## Si, (V(Si) + Se(Si)) complex, charge -1, spin 1/2, about Cs symmetry, nucleus: Si with 4 Si at 2.37 to 2.43 Å, 2.43 Å from the atom with the most spin, mean of 2 alike
DD-PBE0 on HSE06 geometries results
remark: sensitive to the k-mesh; rough, as it's sensitive to the k-mesh; the isotropic part lacks core polarization
isotropic HFCC of ²⁹Si: -50.7 MHz
²⁹Si anisotropic HFCC A_aniso (A∥ = A_iso + 2A_aniso): -5.70 MHz